Calculated properties

CCNC* → C2* + CN* on Al/Co-terminated CoAl(110) / harmonic transition-state theory on optB88-vdW//rev-vdW-DF2 (remark: the same calculation in rev-vdW-DF2 missed its lab check on barriers) / log10 of the forward rate constant in s⁻¹ at 200 °C 5.3 / log10 of the forward rate constant in s⁻¹ at 300 °C 6.5 / log10 of the forward rate constant in s⁻¹ at 400 °C 7.4
step in which adsorbed Al(C2H5)3F and adsorbed RuF4 react to give adsorbed Al(C2H5)2F and adsorbed Ru(C2H5)F4 on Al-terminated RuAl(100) / harmonic transition-state theory on r²SCAN+rVV10//rev-vdW-DF2 (remark: the same calculation in rev-vdW-DF2 missed its lab check on barriers; the barrier may be too low, as DFT didn't follow the whole path) / common logarithm of the rate constant of the forward reaction in s⁻¹ per site, at 200 °C and unit coverages 0.4 / common logarithm of the rate constant of the forward reaction in s⁻¹ per site, at 300 °C and unit coverages 2.6 / common logarithm of the rate constant of the forward reaction in s⁻¹ per site, at 400 °C and unit coverages 4.2 / log10(k_rev/s⁻¹) at 300 °C, per site at unit coverages 1.2
Al(CH3)Cl2* → AlCl2* + CH3* on Al/Ni-terminated NiAl(110) / harmonic transition-state theory on rev-vdW-DF2 (remark: this method missed its lab check on barriers) / log10 of the forward rate constant in s⁻¹ at 200 °C 5.0 / log10 of the forward rate constant in s⁻¹ at 300 °C 6.3 / log10 of the forward rate constant in s⁻¹ at 400 °C 7.2 / log10(k_rev/s⁻¹) at 300 °C, per site at unit coverages 10.3 / log10 γ at 300 °C, γ = reaction probability per gas-surface collision 0.0
dissociation of adsorbed SiClN(CH3)2 into adsorbed SiN(CH3)2 and adsorbed Cl on the Si-terminated (021) surface of C49-TiSi2 (indexed with a < c < b) / harmonic transition-state theory on RPBE//rev-vdW-DF2 / log10 of the forward rate constant in s⁻¹ at 200 °C 7.9 / log10 of the forward rate constant in s⁻¹ at 300 °C 9.0 / log10 of the forward rate constant in s⁻¹ at 400 °C 9.7 / log10(k_rev/s⁻¹) at 300 °C, per site at unit coverages 2.5
N(CH3)2 group transfer from adsorbed Al(N(CH3)2)(C2H5) to the Al-terminated Al3Ti(110) surface leaving adsorbed Al(C2H5) / harmonic transition-state theory on rev-vdW-DF2 (remark: this method missed its lab check on barriers) / log10 of the forward rate constant in s⁻¹ at 200 °C 5.4 / log10 of the forward rate constant in s⁻¹ at 300 °C 6.9 / log10 of the forward rate constant in s⁻¹ at 400 °C 7.9 / log10(k_rev/s⁻¹) at 300 °C, per site at unit coverages 8.3
reaction Ru(cymene)(tmm)* → Ru(tmm)* + cymene* on Ru(0001), cymene: p-cymene, tmm: trimethylenemethane / harmonic transition-state theory on rev-vdW-DF2 (remark: this method missed its lab check on barriers; DFT didn't follow the whole path; the saddle is mainly another motion than the bond's breaking) / log10 of the forward rate constant in s⁻¹ at 200 °C 4.1 / log10 of the forward rate constant in s⁻¹ at 300 °C 5.6 / log10 of the forward rate constant in s⁻¹ at 400 °C 6.7 / log10(k_rev/s⁻¹) at 300 °C, per site at unit coverages -20.7 / log10 γ at 300 °C, γ = reaction probability per gas-surface collision 0.0
NCCHO* → HCO* + CN* on Cu(111) / harmonic transition-state theory on rev-vdW-DF2 (remark: this method missed its lab check on barriers) / log10 of the forward rate constant in s⁻¹ at 200 °C 4.9 / log10 of the forward rate constant in s⁻¹ at 300 °C 6.3 / log10 of the forward rate constant in s⁻¹ at 400 °C 7.3 / log10(k_rev/s⁻¹) at 300 °C, per site at unit coverages 5.8 / log10 γ at 300 °C, γ = reaction probability per gas-surface collision -4.7
Rh–ligand bond scission in Rh(CH3C(O)CHC(CH2)O)(acac)* yielding Rh(acac)* + CH3C(O)CHC(CH2)O* on Rh(211), acac: acetylacetonate / harmonic transition-state theory on optB88-vdW//rev-vdW-DF2 (remark: the same calculation in rev-vdW-DF2 missed its lab check on barriers) / log10 of the forward rate constant in s⁻¹ at 200 °C 2.7 / log10 of the forward rate constant in s⁻¹ at 300 °C 4.3 / log10 of the forward rate constant in s⁻¹ at 400 °C 5.5 / log10(k_rev/s⁻¹) at 300 °C, per site at unit coverages 3.4
the reaction SiF* + H* → HF* + Si* on Si-terminated NiSi2(111) / harmonic transition-state theory on optB88-vdW//rev-vdW-DF2 (remark: the same calculation in rev-vdW-DF2 missed its lab check on barriers) / common logarithm of the rate constant of the forward reaction in s⁻¹ per site, at 200 °C and unit coverages -5.5 / common logarithm of the rate constant of the forward reaction in s⁻¹ per site, at 300 °C and unit coverages -2.2 / common logarithm of the rate constant of the forward reaction in s⁻¹ per site, at 400 °C and unit coverages 0.0 / log10(k_rev/s⁻¹) at 300 °C, per site at unit coverages 5.9
reaction Co(CH3CH(CH2)NC(CH3)NCH(CH3)CH3)(iPr-amd)* → Co(iPr-amd)* + CH3CH(CH2)NC(CH3)NCH(CH3)CH3* on Co(0001), iPr-amd: N,N'-diisopropylacetamidinate / harmonic transition-state theory on rev-vdW-DF2 (remark: this method missed its lab check on barriers; the barrier may be far too high, as the path may not begin at the reactant's lowest pose; no saddle was found on the path) / log10 of the forward rate constant in s⁻¹ at 200 °C 1.7 / log10 of the forward rate constant in s⁻¹ at 300 °C 3.9 / log10 of the forward rate constant in s⁻¹ at 400 °C 5.5 / log10(k_rev/s⁻¹) at 300 °C, per site at unit coverages 1.1
SiCl2I2(ads) → SiCl2I(ads) + I(ads) on NiSi(111) with mixed Ni/Si termination / harmonic transition-state theory on r²SCAN+rVV10//rev-vdW-DF2 (remark: the same calculation in rev-vdW-DF2 missed its lab check on barriers) / log10 of the forward rate constant in s⁻¹ at 200 °C 10.7 / log10 of the forward rate constant in s⁻¹ at 300 °C 11.1 / log10 of the forward rate constant in s⁻¹ at 400 °C 11.4 / log10(k_rev/s⁻¹) at 300 °C, per site at unit coverages -6.0 / log10 γ at 300 °C, γ = reaction probability per gas-surface collision -0.4
the reaction W(CH3)* + H* → W* + CH4* on Si-terminated tetragonal WSi2(112) / harmonic transition-state theory on optB88-vdW//rev-vdW-DF2 (remark: the same calculation in rev-vdW-DF2 missed its lab check on barriers; probably too high; only an estimate, as no saddle converged) / common logarithm of the rate constant of the forward reaction in s⁻¹ per site, at 200 °C and unit coverages 0.1 / common logarithm of the rate constant of the forward reaction in s⁻¹ per site, at 300 °C and unit coverages 2.5 / common logarithm of the rate constant of the forward reaction in s⁻¹ per site, at 400 °C and unit coverages 4.2 / log10(k_rev/s⁻¹) at 300 °C, per site at unit coverages 9.1
CH2CH2CCCHCHC* + O* → CHCH2CCCHCHC* + OH* on Ir(211) / harmonic transition-state theory on rev-vdW-DF2 (remark: this method missed its lab check on barriers) / common logarithm of the rate constant of the forward reaction in s⁻¹ per site, at 200 °C and unit coverages -0.5 / common logarithm of the rate constant of the forward reaction in s⁻¹ per site, at 300 °C and unit coverages 1.9 / common logarithm of the rate constant of the forward reaction in s⁻¹ per site, at 400 °C and unit coverages 3.6 / log10(k_rev/s⁻¹) at 300 °C, per site at unit coverages 1.4
the reaction Ta(CH3)3Cl* → Ta(CH3)3* + Cl* on N-terminated ε-TaN(10-11) / harmonic transition-state theory on r²SCAN+rVV10//rev-vdW-DF2 (remark: the same calculation in rev-vdW-DF2 missed its lab check on barriers) / log10 of the forward rate constant in s⁻¹ at 200 °C 10.9 / log10 of the forward rate constant in s⁻¹ at 300 °C 11.2 / log10 of the forward rate constant in s⁻¹ at 400 °C 11.4 / log10(k_rev/s⁻¹) at 300 °C, per site at unit coverages 6.0
fragmentation of cyclo[CH(SiH2)CHCHCHCH] into Cp and SiH2 (all species adsorbed) on the (210) plane of TiSi (Si termination, axes ordered b < c < a) / harmonic transition-state theory on RPBE//rev-vdW-DF2 (remark: the saddle is mainly another motion than the bond's breaking) / log10 of the forward rate constant in s⁻¹ at 200 °C 6.8 / log10 of the forward rate constant in s⁻¹ at 300 °C 7.8 / log10 of the forward rate constant in s⁻¹ at 400 °C 8.6 / log10(k_rev/s⁻¹) at 300 °C, per site at unit coverages 3.8
the reaction HF* → F* + H* on Mo/Si-terminated tetragonal MoSi2(110) / harmonic transition-state theory on RPBE//rev-vdW-DF2 / log10 of the forward rate constant in s⁻¹ at 200 °C 8.7 / log10 of the forward rate constant in s⁻¹ at 300 °C 9.3 / log10 of the forward rate constant in s⁻¹ at 400 °C 9.7 / log10(k_rev/s⁻¹) at 300 °C, per site at unit coverages 1.8 / log10 γ at 300 °C, γ = reaction probability per gas-surface collision -4.7
Mo(CO)5* → Mo(CO)4* + CO* on Mo(110) / harmonic transition-state theory on optB88-vdW//rev-vdW-DF2 (remark: the same calculation in rev-vdW-DF2 missed its lab check on barriers; the barrier may be too low, as DFT didn't follow the whole path) / log10 of the forward rate constant in s⁻¹ at 200 °C 10.5 / log10 of the forward rate constant in s⁻¹ at 300 °C 10.9 / log10 of the forward rate constant in s⁻¹ at 400 °C 11.2 / log10(k_rev/s⁻¹) at 300 °C, per site at unit coverages 7.0
the reaction SiH3F* → SiH2F* + H* on Si/Ti-terminated Ti5Si3(0001) / harmonic transition-state theory on r²SCAN+rVV10//rev-vdW-DF2 (remark: the same calculation in rev-vdW-DF2 missed its lab check on barriers; run without spin, with rev-vdW-DF2's change with spin added; the program warned about an electronic state; the saddle has no imaginary mode on a rigid slab; the barrier may be too low, as DFT didn't follow the whole path; it probably has a faster way to split; the saddle is mainly another motion than the bond's breaking) / log10 of the forward rate constant in s⁻¹ at 200 °C 7.3 / log10 of the forward rate constant in s⁻¹ at 300 °C 8.3 / log10 of the forward rate constant in s⁻¹ at 400 °C 9.0 / log10(k_rev/s⁻¹) at 300 °C, per site at unit coverages -0.4
conversion of Al(CH3CH(CH2)CH3)F2(ad) to Al(CH3CH(CH2)CH3)F(ad) + F(ad) on the mixed Al/Ir termination of IrAl(110) / harmonic transition-state theory on r²SCAN+rVV10//rev-vdW-DF2 (remark: the same calculation in rev-vdW-DF2 missed its lab check on barriers) / log10 of the forward rate constant in s⁻¹ at 200 °C 4.1 / log10 of the forward rate constant in s⁻¹ at 300 °C 5.7 / log10 of the forward rate constant in s⁻¹ at 400 °C 6.8 / log10(k_rev/s⁻¹) at 300 °C, per site at unit coverages 11.8 / log10 γ at 300 °C, γ = reaction probability per gas-surface collision 0.0
the reaction AlH2I* → AlH2* + I* on Al-terminated Al3Ta(110) / harmonic transition-state theory on optB88-vdW//rev-vdW-DF2 (remark: the same calculation in rev-vdW-DF2 missed its lab check on barriers) / log10 of the forward rate constant in s⁻¹ at 200 °C 7.8 / log10 of the forward rate constant in s⁻¹ at 300 °C 8.8 / log10 of the forward rate constant in s⁻¹ at 400 °C 9.4 / log10(k_rev/s⁻¹) at 300 °C, per site at unit coverages 11.6 / log10 γ at 300 °C, γ = reaction probability per gas-surface collision 0.0
the reaction SiBr* → Br* + Si* on W(110) / harmonic transition-state theory on RPBE//rev-vdW-DF2 (remark: the saddle is mainly another motion than the bond's breaking) / log10 of the forward rate constant in s⁻¹ at 200 °C 7.9 / log10 of the forward rate constant in s⁻¹ at 300 °C 8.6 / log10 of the forward rate constant in s⁻¹ at 400 °C 9.2 / log10(k_rev/s⁻¹) at 300 °C, per site at unit coverages 4.4
the reaction SiF2I* → SiF2* + I* on Si-terminated CoSi2(111) / harmonic transition-state theory on RPBE//rev-vdW-DF2 / log10 of the forward rate constant in s⁻¹ at 200 °C 11.3 / log10 of the forward rate constant in s⁻¹ at 300 °C 11.5 / log10 of the forward rate constant in s⁻¹ at 400 °C 11.6 / log10(k_rev/s⁻¹) at 300 °C, per site at unit coverages 9.2
bond scission in adsorbed C2H2 to give 2 CH* on the Hf/N-terminated surface of HfN(100) / harmonic transition-state theory on RPBE//rev-vdW-DF2 (remark: the program warned about an electronic state) / log10 of the forward rate constant in s⁻¹ at 200 °C -18.4 / log10 of the forward rate constant in s⁻¹ at 300 °C -13.0 / log10 of the forward rate constant in s⁻¹ at 400 °C -9.2 / log10(k_rev/s⁻¹) at 300 °C, per site at unit coverages 4.5 / log10 γ at 300 °C, γ = reaction probability per gas-surface collision -16.9
the reaction SiHBr2* → SiHBr* + Br* on Si-terminated ZrSi2(021) (axes c < a < b) / harmonic transition-state theory on rev-vdW-DF2 (remark: this method missed its lab check on barriers) / log10 of the forward rate constant in s⁻¹ at 200 °C 8.2 / log10 of the forward rate constant in s⁻¹ at 300 °C 9.0 / log10 of the forward rate constant in s⁻¹ at 400 °C 9.6 / log10(k_rev/s⁻¹) at 300 °C, per site at unit coverages 2.2
reaction Si2Cl6* → 2 SiCl3* on Si-terminated NbSi2(10-12) precovered with 3.9 CH3O per nm², in-plane cell area 1.53 nm² / harmonic transition-state theory on r²SCAN+rVV10//rev-vdW-DF2 (remark: the same calculation in rev-vdW-DF2 missed its lab check on clean surfaces' barriers; the surface itself rearranges; the layer rearranges into a higher form than its reference, and a lower one may exist; an adsorbed state may be short-lived; only an estimate, as no saddle converged; may be too fast, as any rise to the separated fragments isn't counted) / log10 of the forward rate constant in s⁻¹ at 200 °C 2.8 / log10 of the forward rate constant in s⁻¹ at 300 °C 4.5 / log10 of the forward rate constant in s⁻¹ at 400 °C 5.8
reaction cyclo[CH2CHCHCHCHCH]* → C6H6* + H* on N/Ti-terminated TiN(100) / harmonic transition-state theory on optB88-vdW//rev-vdW-DF2 (remark: the same calculation in rev-vdW-DF2 missed its lab check on barriers) / log10 of the forward rate constant in s⁻¹ at 200 °C 7.5 / log10 of the forward rate constant in s⁻¹ at 300 °C 8.6 / log10 of the forward rate constant in s⁻¹ at 400 °C 9.4 / log10(k_rev/s⁻¹) at 300 °C, per site at unit coverages 7.7
the reaction Si(CH3)3* → Si(CH3)2* + CH3* on Al-terminated θ-CuAl2(001) / harmonic transition-state theory on optB88-vdW//rev-vdW-DF2 (remark: the same calculation in rev-vdW-DF2 missed its lab check on barriers) / log10 of the forward rate constant in s⁻¹ at 200 °C 2.3 / log10 of the forward rate constant in s⁻¹ at 300 °C 4.1 / log10 of the forward rate constant in s⁻¹ at 400 °C 5.4 / log10(k_rev/s⁻¹) at 300 °C, per site at unit coverages 2.6
the reaction (CH3)3CN* → CH3C(CH2)(CH3)N* + H* on Si-terminated TaSi2(10-12) / harmonic transition-state theory on rev-vdW-DF2 (remark: this method missed its lab check on barriers; the surface itself rearranges) / log10 of the forward rate constant in s⁻¹ at 200 °C -2.8 / log10 of the forward rate constant in s⁻¹ at 300 °C -0.2 / log10 of the forward rate constant in s⁻¹ at 400 °C 1.7 / log10(k_rev/s⁻¹) at 300 °C, per site at unit coverages -3.2
CHNH2* → NH2* + CH* step on ruthenium/silicon-terminated CsCl-type RuSi(110) / harmonic transition-state theory on r²SCAN+rVV10//rev-vdW-DF2 (remark: the same calculation in rev-vdW-DF2 missed its lab check on barriers) / log10 of the forward rate constant in s⁻¹ at 200 °C -2.1 / log10 of the forward rate constant in s⁻¹ at 300 °C 0.3 / log10 of the forward rate constant in s⁻¹ at 400 °C 2.1 / log10(k_rev/s⁻¹) at 300 °C, per site at unit coverages 1.0
surface reaction SiO(ads) → O(ads) + Si(ads) on Al/Sc-terminated Al3Sc(111) / harmonic transition-state theory on rev-vdW-DF2 (remark: this method missed its lab check on barriers) / log10 of the forward rate constant in s⁻¹ at 200 °C 11.2 / log10 of the forward rate constant in s⁻¹ at 300 °C 11.4 / log10 of the forward rate constant in s⁻¹ at 400 °C 11.6 / log10(k_rev/s⁻¹) at 300 °C, per site at unit coverages 0.9 / log10 γ at 300 °C, γ = reaction probability per gas-surface collision 0.0
Mo(NH)Br3* → MoBr3* + NH* on the Mo/N-terminated β-Mo2N(001) surface / harmonic transition-state theory on optB88-vdW//rev-vdW-DF2 (remark: the same calculation in rev-vdW-DF2 missed its lab check on barriers; the program warned about an electronic state; a reactant or product has no intact minimum) / log10 of the forward rate constant in s⁻¹ at 200 °C 2.3 / log10 of the forward rate constant in s⁻¹ at 300 °C 4.2 / log10 of the forward rate constant in s⁻¹ at 400 °C 5.5
the reaction SiH3F* → SiH2F* + H* on Si-terminated Mo5Si3(110) / harmonic transition-state theory on rev-vdW-DF2 (remark: this method missed its lab check on barriers; the barrier may be too low, as DFT didn't follow the whole path; it probably has a faster way to split) / log10 of the forward rate constant in s⁻¹ at 200 °C 12.8 / log10 of the forward rate constant in s⁻¹ at 300 °C 12.8 / log10 of the forward rate constant in s⁻¹ at 400 °C 12.8 / log10(k_rev/s⁻¹) at 300 °C, per site at unit coverages 6.7 / log10 γ at 300 °C, γ = reaction probability per gas-surface collision 0.0